{"compound": "rhombohedral Pt3PdSe8", "space_group": "R-3, no. 148", "method": "MACE-MPA-0 (machine-learned potential)", "incompressibility [GPa]": 88}
{"compound": "monoclinic NiCo3GeSi3", "space_group": "Pm, no. 6", "method": "PET-OMat-S (machine-learned potential)", "incompressibility [GPa]": 172}
{"compound": "cubic ZnO", "space_group": "F-43m, no. 216", "measured": "ZnO (zincite, P63mc): bulk modulus 138.9 GPa (polycrystal, 298 K, isothermal, 99% dense, ultrasonic interferometry)", "method": "MACE-MPA-0 (machine-learned potential)", "incompressibility [GPa]": 129}
{"compound": "trigonal AlCuCaSb2", "space_group": "P3m1, no. 156", "method": "MACE-MPA-0 (machine-learned potential)", "incompressibility [GPa]": 45}
{"compound": "monoclinic Al2GaIn2P5", "space_group": "Cm, no. 8", "method": "PET-OMat-S (machine-learned potential)", "incompressibility [GPa]": 71}
{"compound": "monoclinic Hg3Cu7HfCa", "space_group": "Pm, no. 6", "method": "PET-OMat-S (machine-learned potential)", "incompressibility [GPa]": 85}
{"compound": "rhombohedral Sn2S3Se", "space_group": "R-3m, no. 166", "method": "PET-OMAD-S (machine-learned potential)", "incompressibility [GPa]": 39}
{"compound": "monoclinic In3AlAg4Te8", "space_group": "C2, no. 5", "method": "PET-OMat-S (machine-learned potential)", "incompressibility [GPa]": 37}
{"compound": "monoclinic NbZrPbSrO6", "space_group": "P2/m, no. 10", "method": "MACE-MPA-0 (machine-learned potential)", "incompressibility [GPa]": 143}
{"compound": "normal spinel SnMg2O4", "space_group": "Fd-3m, no. 227", "method": "GGA-PBE", "incompressibility [GPa]": 140}
{"compound": "Al3InSbAs3", "space_group": "R3m", "method": "GGA-PBE", "incompressibility [GPa]": 57}
{"compound": "rhombohedral WSO6", "space_group": "R-3, no. 148", "method": "GGA-PBE", "incompressibility [GPa]": 125}